## electron-induced heterolytic cleavage CCl3Br → CCl2Br⁺ + Cl⁻ in the gas phase
r2SCAN-D4//ωB97X-D3(BJ) results
remark: not checked against measurements
thermodynamic energy threshold E_thr at 0 K: 7.09 eV

## Ir_2 cluster on the clean wurtzite ZnO(10-10) surface, lowest form found, unreacted with the surface
HSE06+D3(BJ)//r2SCAN+rVV10 results
remark: the same calculation in r2SCAN+rVV10 missed its lab check; rests on an intact structure that is metastable against reacting with the surface
energy gain per atom on clustering of isolated adatoms (positive if clustering is favourable): 1.16 eV
energy cost of splitting off one atom as an isolated adatom: 2.32 eV
cohesive energy per atom of the adsorbed cluster, including its bonding to the surface, vs. free atoms (positive = bound): 3.66 eV

## scandium trialuminide (Al3Sc), non-close-packed step running along [11-2] on the (111) surface, L12 structure, unreconstructed, one layer high
RPBE on rescaled PBEsol geometries results
remark: the same calculation in r2SCAN+rVV10 missed its lab check
ratio of step energies (this one's per length to that of the A step (close-packed, with a square microfacet)): 1.62

## zinc-blende SiGe in F-43m, B on Ge's site next to a vacancy of Si, an ordered alloy, net spin 2 μB at charge -1 and 1 μB at charge -2
hybrid DFT (HSE06) results
remark: the spin is unsure; the pair isn't bound at some charges; such values missed their lab check
PL FWHM (0 K, hole capture, initial charge -2): 0.11 eV

## BF2-OSi(OH)3 + OH⁻ reaction in water (B–O cleavage, borosilicate glass cluster model), 3 further explicit waters, etchant at 1 mol/L, associative path
LC-ωPBE-D3(BJ)/SMD//B3LYP-D4 results
remark: this method missed its lab check; rough, as its top isn't a saddle
maximum Gibbs energy rise from the reactants or any minimum to a later transition state at 25 °C: 97.1 kJ/mol
log10(k_Eyring/s⁻¹) per bond at 25 °C with 1 mol/L etchant: -4.2

## monoclinic HZO (HfZrO4) in Pc, N replacing O, polar orthorhombic phase, Hf and Zr in alternate (001) planes, charge -1, on the O site with 2 Hf at 2.12 to 2.24 Å and 2 Zr at 2.15 to 2.26 Å
DFT (r2SCAN) results
remark: such values missed their lab check, which had only other elements; the frozen core may make Hf's shifts 10 to 20% too large
initial-state chemical shift of the hafnium 4f binding energy for one atom 2.1 Å from the centre of the defect, referenced to the perfect lattice: -0.45 eV
initial-state chemical shift of the hafnium 4f binding energy for one atom 2.2 Å from the centre of the defect, referenced to the perfect lattice: -0.36 eV

## perovskite-type PbTiO3, (001) film at 0% biaxial strain, space group Amm2, pseudocubic axes a ≤ b
DFT (LDA) results
remark: not checked against measurements
lattice parameter a: 3.923 angstrom
b-axis length: 3.923 angstrom
c: 3.871 angstrom
volume per f.u.: 59.58 Å^3
average cation–anion–cation bond angle between linked octahedra: 169.0 deg

## bond scission of adsorbed CH4 that gives CH3* and H* on rhodium (211)
harmonic transition-state theory on RPBE//rev-vdW-DF2 results
remark: the reactant is unbound in this method, so this means little
200 °C forward rate constant, log10(k/s⁻¹): 7.3
300 °C forward rate constant, log10(k/s⁻¹): 8.1
400 °C forward rate constant, log10(k/s⁻¹): 8.7

## TiO2:Mg,Ta (rutile, 1 Mg_Ti + 2 Ta_Ti in 16 f.u.), lowest arrangement found, stress-free, space group Cm, the ideal rutile cell's axes a ≤ b
DFT (LDA) results
remark: the same calculation in r2SCAN+rVV10 missed its lab check; the rutile cell can't hold a distortion that may lower it; functionals disagree on how polar it is; the cell is polar, so this may be a frozen ferroelectric's response; undoped rutile TiO2 comes out much too soft
soft-mode frequency along the a axis: 134 cm^-1
wavenumber of the soft transverse optical phonon polarised along b: 134 cm^-1
soft-mode frequency ωs in the c direction: 51 cm^-1
soft-mode fraction of the ionic dielectric constant along a: 0.27
b-axis soft-mode contribution normalized to the b-axis ionic dielectric constant: 0.27
soft-mode fraction of the ionic dielectric constant along c: 0.65

## Al adatom on an Os2Al3-type Ru2Al3(110) surface terminated by both Al and Ru atoms, ideal cut
r2SCAN + transition-state theory with r2SCAN vibrations results
remark: this method missed its lab check on pure metals' adatoms; a lower path may exist; this ideal face wouldn't be stable in equilibrium; uses lower magnetic states in which it wasn't relaxed
log10 of the surface-defect hopping diffusivity in cm²/s at 300 °C, transverse to [-110]: -22.4

## amorphous InGaZnO4 quenched at 3 K/ps, In atom (with a share of the trapped electrons; neighbours O at 2.10, 2.21, 2.22 and 2.24 Å; nearest metal In at 2.80 Å; 4.08 Å from the defect) at interstitial H (charge -1; as a hydroxyl; nearest metals Ga at 2.4 Å, Ga at 2.5 Å, Zn at 2.5 Å, Ga at 2.6 Å and In at 2.7 Å)
DFT (r2SCAN) results
remark: such values missed their lab check, which had only other elements; a learned potential made the glass; metals trap two of the electrons, and in HSE06 such forms are almost never as stable as charge +1; includes a lasting rearrangement of the glass; the sign means little, as η is near 1
¹¹⁵In quadrupolar coupling constant C_Q: -237 MHz
ηQ: 0.94

## dissociative electron attachment to gas-phase IrOF4 yielding IrOF3⁻ + F
CCSD(T)//ωB97X-D3(BJ) results
remark: not checked against measurements; some of this molecule's thresholds have a large triples correction; a ground state's spin is unsure
thermodynamic energy threshold E_thr at 0 K: -1.59 eV

## bare β-Ga2O3(010), ligand transfer O* + NbF5 → O-NbF4* + F*, which hands F to a top Ga atom (originally bonded to 3 O), 1.37 nm² cell
r2SCAN+rVV10 results
remark: the saddle may be that of another motion; the surface is metastable, as it has a lower form
fluorine-gallium distance in the transition-state geometry, for the bond that forms: 1.80 angstrom
niobium-oxygen distance in the transition-state geometry, for the bond that forms: 1.96 angstrom
Nb-F separation at the saddle point (bond broken in the reaction): 2.72 angstrom
ω_imag at the TS, lower bound on its absolute value: 56 cm^-1

## bixbyite indium(III) oxide, Cd replacing In, on the 24d site with 6 O neighbours at a mean 2.19 Å
DFT (r2SCAN) results
remark: this charge state isn't settled
nearest-neighbor Cd-O distance (charge state +1): 2.16 angstrom
Cd off-site displacement, q = +1: 0.01 angstrom
nearest-neighbor Cd-O distance (charge state -1): 2.22 angstrom
Cd off-site displacement, q = -1: 0.01 angstrom

## fragmentation of adsorbed Ru(CH3)Cl3 into RuCl3 and CH3 adspecies on Al-terminated RuAl(100)
harmonic transition-state theory on r2SCAN+rVV10//rev-vdW-DF2 results
remark: the same calculation in rev-vdW-DF2 missed its lab check on barriers; a bond is so stretched that an adsorbate may be little more than its pieces; further bonds break past the saddle
log₁₀(k_−1/s⁻¹), reverse step, per site with θ = 1 for each reacting adsorbate, T = 300 °C: 3.8

## O-vacancy center plus extra H in the near-interface region of the HfO2/Si(001) structure, 0.3 Å into the amorphous HfO2 from interface 1, the upper (001) face of Si against HfO2
HISS results
remark: one site in one model; the passivant doesn't stay bonded at the defect; its depth differs with its charge; not checked against measurements
dissociation energy for release of a free H atom, defect charge q = +1 in both initial and final states: 3.70 eV

## gas-phase reaction Al(EtCp)I2 → Al(cyclo[C(CH2)CHCHCHCH])I2 + CH3
ωB97M(2)//PBE0-D3(BJ) results
remark: not checked against measurements
ΔrH(298 K): 340.2 kJ/mol

## elementary step Ni(CH2CHCH2)* + * → Ni(CH2CHCH)* + H* on NiSi2(111) with Si termination
r2SCAN+rVV10//rev-vdW-DF2 results
remark: the same calculation in rev-vdW-DF2 missed its lab check; the barrier may be too low, as DFT didn't follow the whole path
ETS − EIS, with the adsorbed reactant as initial state: 2.01 eV

## isolated Sc⁰–Hf⁰ atom pair, lowest electronic state found, relative to the separate atoms
scalar-relativistic ωB97M-V results
remark: not checked against measurements; lacks spin-orbit coupling, which matters here
V(r = 1.6 Å): 8.740 eV
V(r = 1.8 Å): 2.657 eV
V(r = 2 Å): 0.419 eV
V(r = 2.2 Å): -0.274 eV

## a-SiOₓ (x = 1.75, Si40O70 model), reaction Si-Si + H2O → Si-OH + H-Si of one molecule with one Si-Si bond, lowest found in a search over such bonds
r2SCAN on r2SCAN+rVV10 geometries results
remark: the same calculation in r2SCAN+rVV10 missed its lab check on reaction energies; the glass is a bond-switching model
ΔrE relative to the infinitely separated molecule and glass, negative if exoergic: -0.56 eV

## NH2 adsorbed on Mo(110) precovered with 8.0 O per nm², 1.12 nm² cell
rev-vdW-DF2 results
remark: this method missed its lab check on clean surfaces
energy of formation from NH3(g) and H2(g): -1.03 eV
adsorption energy difference from the bare surface (positive if weaker): 0.21 eV

## bare silicon (001) surface with a 2×1 reconstruction, band of the Si-H stretch of SiH bonded to three Si (one mode per cell) at the reacting site after the step Si2H6(g) → Si2H5* + H* (at the two atoms of one dimer (bare Si and bare Si)), 2.4 nm² cell
rev-vdW-DF2 results
remark: the product may have lower forms
⟨d⟩ of the stretching bonds: 1.507 angstrom

## polar o-phase (Pca21) ZrO2 (010) film with 6 layers of metal ions and vacuum on both sides, polar axis c, with 1 × (O replaced by 2 F) on each face per 27 Å² cell
r2SCAN on r2SCAN+rVV10 geometries results
remark: not checked against measurements
surface energy γ (mean of both faces, relative to the crystal and free HF and H2O at 0 K): 0.31 J m⁻²
energy with respect to the bulk monoclinic (P21/c) phase and isolated HF and H2O molecules at 0 K: 135.4 meV per cation
relative energy of the parent bulk polymorph, referenced to bulk monoclinic P21/c: 50.0 meV per cation
oxygen-to-fluorine substitution energy of the bare film per O replaced by 2 F (reactant HF, byproduct H2O, negative if favorable): -2.604 eV
magnitude of the vacuum-level offset between the two faces: 0.00 eV

## clean (111) surface of copper, reaction [C2F3O2]* + Hf(NMe2)4 → NMe2* + [C2F3O2]Hf(NMe2)3* (Hf(NMe2)4 = tetrakis(dimethylamido)hafnium) at a full inhibitor layer of CF3COOH (bound by CF3COOH → C2O2F3* + ½ H2; 6.1 per nm²), 1.48 nm² cell, gas at 10 Pa
transition-state theory on r2SCAN+rVV10 results
remark: not checked against measurements; a lower path may exist; from a constrained structure, not a true saddle; the adsorbed precursor is ionized, so this holds only at about one per cell; the final products' energy is unknown; with estimated vibrations
log10 of the site-normalized net reaction rate in s⁻¹ at 150 °C, with competing channels neglected: -50.6
log10 of the site-normalized net reaction rate in s⁻¹ at 250 °C, with competing channels neglected: -42.0
log10 of the site-normalized net reaction rate in s⁻¹ at 350 °C, with competing channels neglected: -36.1